Computed values

Within HSE06-D3(BJ)//r2SCAN+rVV10, the reaction Si-O-H* + SiMe3(NMe2) → Si-O-SiMe3* + HNMe2 (next cycle's ligand exchange; following O-H* + SiCl4 → O-SiCl3* + HCl and then O-SiCl3* + H2O → O-SiCl2(OH)* + HCl and then O-SiCl2(OH)* + H2O → O-SiCl(OH)2* + HCl and then O-SiCl(OH)2* + H2O → O-Si(OH)3* + HCl; the grafted Si is bonded to one O of the surface) on (101) face of α-cristobalite (SiO2) bearing 4.9 single silanols (≡Si–OH) per square nanometre (calculated in a cell of 1.63 square nanometers) (remark: r2SCAN+rVV10 missed its lab check on barriers; a barrierless path may exist) is found to have an energy barrier relative to the adsorbed reactants of 0.79 eV, a TS energy relative to isolated reactants of -0.19 eV and a back-reaction barrier from the surface-bound products of 1.15 eV.